Calculated properties

We ran LAK on orthorhombic TiMoGe4 (space group F222, No. 22) and found that its density of states within about 0.2 eV of the Fermi energy is 0.396 states/eV per atom.

When tetragonal Fe7Pb (space group I4/mmm, No. 139) is calculated with optB86b-vdW, the density of states within about 0.2 eV of the Fermi energy is 0.805 states/eV per atom, the spin polarisation in the vicinity of the Fermi level is -17.52 % and the maximum atom-resolved spin moment is 2.457 μB.

When TiNi4Al5 (space group P4/mmm) (+2% biaxial strain in the (001) plane) is calculated with r2SCAN meta-GGA, the density of states within about 0.2 eV of the Fermi energy is 0.468 states/eV per atom, the E_strained − E_unstrained is 6.781 meV/atom and the half-trace of the in-plane stress tensor (compression negative) is 4.260 GPa.

When orthorhombic vanadium(IV) sulfide (VS2) (space group Fmm2, No. 42) is calculated with r²SCAN-L, the density of states within about 0.2 eV of the Fermi energy is 0.325 states/eV per atom, the average electron speed at the Fermi level is 1.482 10⁵ m/s, the spin polarisation in the vicinity of the Fermi level is -68.37 % and the maximum atom-resolved spin moment is 0.920 μB.

We ran DFT-LDA on tetragonal CoGaGe (space group P4/nmm, No. 129) ((001) in-plane biaxial strain of +2.4%, no out-of-plane cell relaxation) and found that its density of states within about 0.2 eV of the Fermi energy is 0.647 states/eV per atom, its E_strained − E_unstrained is 14.68 meV/atom and its half-trace of the in-plane stress tensor (compression negative) is 6.614 GPa.

We ran HSE06 hybrid DFT on BaMgAgGa (space group R3m) and found that its density of states within about 0.2 eV of the Fermi energy is 0.501 states/eV per atom and its average electron speed at the Fermi level is 4.278 10⁵ m/s.

We ran revTPSS on tetragonal Pt8Al (space group I4/mmm, No. 139) and found that its density of states within about 0.2 eV of the Fermi energy is 0.899 states/eV per atom.

When cubic Rh3Co (space group Pm-3m, No. 221) (+1.5% [110] uniaxial strain) is calculated with DFT-LDA, the density of states within about 0.2 eV of the Fermi energy is 1.604 states/eV per atom, the average electron speed at the Fermi level is 3.808 10⁵ m/s, the maximum atom-resolved spin moment is 0.001 μB and the spin polarisation in the vicinity of the Fermi level is 5.29 %.

When LaFeCN (space group P4/nmm) (at 5 GPa) is calculated with GGA-PBEsol, the density of states within about 0.2 eV of the Fermi energy is 0.396 states/eV per atom.

We ran r2SCAN meta-GGA on tetragonal MgTiRh4Zn2 (space group P4/mmm, No. 123) (shear strain of +1.2% between the [100] and [001] directions) and found that its density of states within about 0.2 eV of the Fermi energy is 0.354 states/eV per atom, its E_strained − E_unstrained is 0.622 meV/atom and its stress in shear is 1.187 GPa.

We ran DFT-LDA on cubic Pt7Cu (space group Fm-3m, No. 225) (under biaxial strain of +2% in the (001) plane) and found that its density of states within about 0.2 eV of the Fermi energy is 1.277 states/eV per atom.

When Ga4BN2P3 (space group R3m) is calculated with r2SCAN meta-GGA, the density of states within about 0.2 eV of the Fermi energy is 0.067 states/eV per atom.